{"formula": "CaLuAgS3", "sg": "C2/m, monoclinic", "xc": "r2SCAN", "formation energy [eV per atom]": -1.79}